Within HSEsol, a sheet of GeBi2Se2Te2 (remark: doubtful) is found to have an E$_{vac}$ − E$_{CBM}$ of 5.7 eV.
Within MS2, a sheet of SnGeS2Se2 is found to have an E$_{vac}$ − E$_{CBM}$ of 5.6 eV.
A sheet of GeSb2Se2Te2 was studied in DFT (PBEsol) (remark: doubtful: the k-points may have missed a band edge, or a crossing of bands), where its E$_{vac}$ − E$_{CBM}$ equals 5.0 eV.
Within DFT (PBE), a 2D sheet of CrPCl (remark: doubtful) is found to have an E$_{vac}$ − E$_{CBM}$ of 5.5 eV.